First-principles data

- wurtzite AlN (P63mc), Ca on Al's site next to a vacancy of Al, net spin 2 μB at charge -2 and 1 μB at charge -3, in a metastable form at charge -2: HISS (remark: the pair isn't bound at some charges; such values missed their lab check) E_em for electron capture at q = -2 (vertical, if radiative) 2.59 eV, vertical absorption energy for exciting an electron from the defect at charge -3 to the conduction band 4.36 eV, E_em for hole capture at q = -3 (vertical, if radiative) 2.26 eV, vertical optical ionization energy, hole to the valence band, initial charge state -2 4.03 eV
- hafnium zirconate (Pc), vacancy-tungsten pair (V_O–W_Hf), polar orthorhombic phase, Hf and Zr in alternate (001) planes, charge -1, spin 1/2, on the O site with 1 Hf and 2 Zr at a mean 2.11 Å, about C1 symmetry, nucleus: Zr with 6 O at 2.15 to 2.40 Å and 1 W at 2.81 Å, 2.81 Å from the atom with the most spin: DD-PBE0 on HSE06 geometries (remark: not checked against measurements; this charge is never the stable one; the ground state is unsure) ⁹¹Zr nuclear quadrupole coupling constant (NQCC) -47.9 MHz
- vanadium disilicide (P6₂22), one Br atom captured by the Si monovacancy, Br next to 5 V and 9 Si: PBEsol on rescaled r2SCAN geometries (remark: not checked against measurements; the lowest interstitial has a host atom off its site, which may take a high barrier to reach; in the undisturbed crystal it would dissolve less, bind to vacancies much more strongly and perhaps move faster) binding energy E_b between the vacancy and the Br interstitial (zero-point vibrations omitted, positive if binding is favourable) 6.93 eV, Br–vacancy binding energy (relative to interstitial Br, positive for attraction, with r2SCAN ZPE correction) 6.93 eV
- AlTi₂N (P6₃/mmc), chromium diffusion by exchange with a vacancy, on Al's site, paired with a vacancy of Al: r²SCAN (remark: this method missed its lab check; diffusion in real samples may be far faster) activation energy for diffusion including the vacancy formation energy relative to bulk aluminum 4.13 eV
- alpha-quartz silicon(IV) oxide, sulfur-nitrogen pair (S_O–N_O), in its lowest form at each charge: r²SCAN (remark: not checked against measurements) algebraically smallest eigenvalue of P_ij, the elastic dipole tensor, in the +1 charge state with E_F at the valence-band edge (positive if the crystal expands) -6.5 eV, elastic dipole P_mid (intermediate eigenvalue, positive for outward expansion of the crystal), charge +1, E_F = VBM 0.1 eV, highest elastic dipole principal value for the defect with charge +1, Fermi level at the top of the valence band (expansion positive) 6.1 eV
- monoclinic ZrO2 (P21/c), N on O's site next to Ti on Zr's site, charge +2, spin 1/2, on the O site with 3 Zr at a mean 2.09 Å, about C1 symmetry, nucleus: N with 1 O at 1.36 Å, 1 Ti at 2.02 Å and 1 Zr at 2.37 Å, part of the defect and with the most spin: HSE06 ¹⁴N principal hyperfine coupling constant (smallest in magnitude) -4.09 MHz, ¹⁴N principal hyperfine coupling constant (middle by magnitude) -9.65 MHz, principal ¹⁴N hyperfine coupling constant of largest magnitude 114 MHz, core-polarization contribution to the ¹⁴N isotropic hyperfine coupling constant -41.8 MHz
- slab model of the orthorhombic Pbcn HfO₂ (111) surface (free-standing, 5 cation layers), indexed on a 4.9 × 5.7 × 5.2 Å cell, with 2 H2O taken up on each face per 48 Å² cell: LDA on r2SCAN+rVV10 geometries (remark: not checked against measurements; it may have no barrier to the lower form; only metastable) ΔE vs. bulk m-phase (P21/c) and free H₂O at 0 K 208.5 meV per cation
- amorphous indium-zinc oxide (1:1 In:Zn), O atom (neighbours In at 2.12 Å (which has 5 O), In at 2.14 Å (5 O), Zn at 2.15 Å (4 O), In at 2.19 Å (5 O); 2.6 Å from the defect) at an O vacancy with one H 3.6 Å away (charge -1; as H on metal; the missing O was bonded to 1 In and 3 Zn; the metals nearest to the vacant site are In at 2.0 Å, Zn at 2.1 Å, In at 2.4 Å, In at 2.6 Å and Zn at 3.1 Å): HSE06 ΔSCF on r2SCAN geometries (remark: not checked against measurements; a learned potential made the glass; it may ionize in a larger cell; metals trap two of the electrons, and in HSE06 such forms are almost never as stable as charge +1; without the cell's charged background, about 0.2 eV higher per unit of positive charge) O 1s core-level binding energy shift relative to the O average in the defect-free film 0.32 eV